When Mg2Zn2Se3Te in P3m1, no. 156 is calculated with BEEF-vdW, the heat of formation is -0.87 eV/atom. We ran GGA-PBEsol on Be2Zn3Te5 in R3m, no. 160 and found that its heat of formation is -0.35 eV/atom. We ran DFT-LDA on ordered K0.25Cs0.75I in Cmmm, no. 65 and found that its heat of formation is -1.81 eV/atom. When In6N4PAs in P3m1, no. 156 is calculated with HSE06 hybrid DFT (remark: doubtful: it includes the strain energy of another functional's geometry), the heat of formation is 0.09 eV/atom.